{"formula": "clean NiSi(010) slab (Miller indices referred to the Pnma cell with b shortest)", "case": "surface Si atom (bonded to 4 Ni and Si, and to C of the adsorbate; 0.2 Å above the adsorbate-free surface's top heavy atom; one of 2 alike) beside reacted InMe3 (split into CH3In (on Ni and Si) and 2 × CH3 (on Si)), areal coverage of 0.89 per square nanometer", "xc": "r2SCAN on r2SCAN+rVV10 geometries", "remark": "the thin slab distorts; the surface is metastable, as it has a lower form; other products may be lower", "Bader charge of Si (ground state) [e]": 1.06, "Bader charge of Si (with the core hole, counting its charge) [e]": 0.11, "range of the initial-state Si 2p3/2 shifts over the like atoms (highest less lowest) [eV]": 0.10}